First-principles data

Compound & Case & Theory & Ge–O_carboxyl bond distance [Å] & Shortest bond distance r(Ge–OH) [Å] & Greatest germanium–oxygen distance to coordinated OH⁻ [Å] \\
\hline
[Ge(C₃H₂O₄)(OH)₄]²⁻(aq) & trigonal bipyramidal, singlet, ligand bound by 1 carboxyl O; ligand, in any protonation state: malonate & B3LYP-D4/C-PCM with no outer waters & 2.149 & 1.790 & 1.837 \\